Crystal & Space group & Method & Result \\
\hline
NaYS₂ & R-3m & r²SCAN & volumetric mass density 3.24 g cm⁻³; energy relative to the most stable decomposition products -164 meV/atom; cohesion energy 4.92 eV atom⁻¹ \\
NpNiBN & P4/nmm & r²SCAN & volumetric mass density 11.51 g cm⁻³; energy relative to the most stable decomposition products -48 meV/atom; cohesion energy 6.02 eV atom⁻¹; total density of states (TDOS) at E_F 0.54 per eV per atom \\